With r2SCAN+rVV10, we obtain for Zr(NMe2)4 adsorbed on Si0.5Ge0.5(100)-(2×1), with one H on each dimer atom (coverage 0.82 per nm², intact) (remark: one random arrangement of the alloy) a shortest nonbonded Zr···H distance between adsorbate Zr and surface H of 3.17 Å and a largest Δd(Zr-N) on adsorption of 0.012 Å.